Simulation summary

With DFT (r2SCAN), we obtain for Ca2BN2 (R-3m) a mass per unit volume of 1.89 g/cm3, a cohesive energy per atom of 5.13 eV per atom and a density of states at the Fermi level of 0.157 per eV per atom.
Calculations on monoclinic F6GeN2O8S2 (C2/m) with rev-vdW-DF2 yield a mass per unit volume of 2.55 g/cm3 and a decomposition energy (negative if stable) of 4 meV per atom.
With DFT (r2SCAN), we obtain for SnSb4As3 (P-3m1) a mass per unit volume of 6.01 g/cm3, a decomposition energy (negative if stable) of 19 meV per atom, a cohesive energy per atom of 2.76 eV per atom and a density of states at the Fermi level of 0.11 per eV per atom.
Calculations on cubic Ir2TiZn (Fm-3m) with hybrid DFT (HSE06) yield a mass per unit volume of 14.79 g/cm3 and a decomposition energy (negative if stable) of -150 meV per atom.
With DFT-PBEsol, we obtain for PbCeTeO6 (Pna21) a mass per unit volume of 7.03 g/cm3 and a decomposition energy (negative if stable) of 49 meV per atom.
Calculations on tetragonal As4BeGe2Zn (I-42m) with DFT (r2SCAN) yield a mass per unit volume of 5.12 g/cm3, a decomposition energy (negative if stable) of 15 meV per atom and a cohesive energy per atom of 3.29 eV per atom.
With r²SCAN+U, we obtain for KFePt2O6 (P-31m) a mass per unit volume of 6.11 g/cm3 and a decomposition energy (negative if stable) of 0 meV per atom.
Calculations on rhombohedral Sb (R-3m) with rev-vdW-DF2 yield a mass per unit volume of 6.46 g/cm3, a decomposition energy (negative if stable) of 0 meV per atom and a density of states at the Fermi level of 0.06 per eV per atom. In the lab, it shows a density of 6.69 g/cm³ (hexagonal, 293 K).
With DFT (r2SCAN), we obtain for tetragonal Mn3Sb (I4/mmm) a mass per unit volume of 7.41 g/cm3, a decomposition energy (negative if stable) of 57 meV per atom, a cohesive energy per atom of 3.13 eV per atom and a density of states at the Fermi level of 0.46 per eV per atom.
With DFT (r2SCAN), we obtain for tetragonal Be3CoS4 (I-42m) a mass per unit volume of 2.88 g/cm3, a decomposition energy (negative if stable) of 36 meV per atom and a cohesive energy per atom of 4.50 eV per atom.
With r²SCAN+rVV10, we obtain for ScSbSe3 (R3m) a mass per unit volume of 5.25 g/cm3, a decomposition energy (negative if stable) of 41 meV per atom and a cohesive energy per atom of 4.10 eV per atom.
Calculations on hexagonal SrTe3Y2 (P6_3/mmc) with DFT (r2SCAN) yield a mass per unit volume of 5.65 g/cm3, a decomposition energy (negative if stable) of 58 meV per atom, a cohesive energy per atom of 4.47 eV per atom and a density of states at the Fermi level of 0.49 per eV per atom.
With DFT (r2SCAN), we obtain for trigonal N3Th2Y (P-3m1) a mass per unit volume of 10.01 g/cm3, a cohesive energy per atom of 6.84 eV per atom and a density of states at the Fermi level of 0.332 per eV per atom.
Calculations on Mg5ZnSb4 (Pm) with DFT (r2SCAN) yield a mass per unit volume of 4.41 g/cm3, a decomposition energy (negative if stable) of 21 meV per atom and a cohesive energy per atom of 2.43 eV per atom.
With DFT (r2SCAN), we obtain for rhombohedral C7Mo4Ti3 (R-3m) a mass per unit volume of 7.19 g/cm3, a decomposition energy (negative if stable) of 25 meV per atom, a cohesive energy per atom of 6.96 eV per atom and a density of states at the Fermi level of 0.19 per eV per atom.
Calculations on tetragonal CaCu4P2 (P4_2/mnm) with DFT (r2SCAN) yield a mass per unit volume of 5.97 g/cm3, a decomposition energy (negative if stable) of -25 meV per atom, a cohesive energy per atom of 4.01 eV per atom and a density of states at the Fermi level of 0.16 per eV per atom.
Calculations on trigonal Hf2O (P-31m) with DFT (r2SCAN) yield a mass per unit volume of 13.53 g/cm3, a cohesive energy per atom of 7.09 eV per atom and a density of states at the Fermi level of 0.23 per eV per atom.
With DFT-PBEsol, we obtain for monoclinic CaCeNb2O8 (C2) a mass per unit volume of 5.54 g/cm3.
Calculations on LiCuFeSnS4 (Pm) with DFT (r2SCAN) yield a mass per unit volume of 3.97 g/cm3, a decomposition energy (negative if stable) of 99 meV per atom, a cohesive energy per atom of 3.78 eV per atom and a density of states at the Fermi level of 0.03 per eV per atom.
Calculations on FeTaO4 (P21/c) with r²SCAN+U yield a mass per unit volume of 7.45 g/cm3 and a decomposition energy (negative if stable) of 27 meV per atom.
Calculations on tetragonal Mg2STe (I-42d) with r²SCAN+rVV10 yield a mass per unit volume of 3.16 g/cm3, a decomposition energy (negative if stable) of 55 meV per atom and a cohesive energy per atom of 3.61 eV per atom.
With r²SCAN+rVV10, we obtain for orthorhombic MgNa2Te2 (Ibam) a mass per unit volume of 3.54 g/cm3 and a cohesive energy per atom of 2.89 eV per atom.
Calculations on rhombohedral Ag2Cr3Hf4O24Si3 (R32) with DFT (r2SCAN) yield a mass per unit volume of 4.69 g/cm3, a decomposition energy (negative if stable) of 51 meV per atom and a cohesive energy per atom of 6.04 eV per atom.
With DFT (r2SCAN), we obtain for CuAu-ordered AlAs2Ga a mass per unit volume of 4.48 g/cm3, a decomposition energy (negative if stable) of 4 meV per atom and a cohesive energy per atom of 3.58 eV per atom.
With DFT (r2SCAN), we obtain for Zr3B3N (P-3m1) a mass per unit volume of 6.43 g/cm3, a decomposition energy (negative if stable) of 59 meV per atom, a cohesive energy per atom of 6.98 eV per atom and a density of states at the Fermi level of 0.27 per eV per atom.
Calculations on Fe3Se (P4/nmm) with DFT (r2SCAN) yield a mass per unit volume of 6.45 g/cm3, a cohesive energy per atom of 4.21 eV per atom and a density of states at the Fermi level of 0.548 per eV per atom.
With r²SCAN+rVV10, we obtain for orthorhombic Cd2GaS2Sb (Cmc2_1) a mass per unit volume of 5.10 g/cm3, a decomposition energy (negative if stable) of 22 meV per atom and a cohesive energy per atom of 3.01 eV per atom.
Calculations on HgAu2SnS4 (C2/m) with DFT (r2SCAN) yield a mass per unit volume of 7.18 g/cm3 and a cohesive energy per atom of 3.03 eV per atom.
With r²SCAN+rVV10, we obtain for orthorhombic Ge4S5 (Immm) a mass per unit volume of 4.30 g/cm3, a decomposition energy (negative if stable) of 145 meV per atom, a cohesive energy per atom of 3.70 eV per atom and a density of states at the Fermi level of 0.36 per eV per atom.
With DFT (r2SCAN), we obtain for monoclinic CaO4Sb2 (C2/m) a mass per unit volume of 4.80 g/cm3, a decomposition energy (negative if stable) of 2 meV per atom and a cohesive energy per atom of 4.67 eV per atom.
With r²SCAN+rVV10, we obtain for monoclinic Al4InN5 (P2_1) a mass per unit volume of 4.33 g/cm3, a decomposition energy (negative if stable) of 16 meV per atom and a cohesive energy per atom of 5.52 eV per atom.
Calculations on orthorhombic monocalcium gallate (CaGa2O4) (Cmcm) with DFT (r2SCAN) yield a mass per unit volume of 5.56 g/cm3, a decomposition energy (negative if stable) of 48 meV per atom and a cohesive energy per atom of 5.11 eV per atom.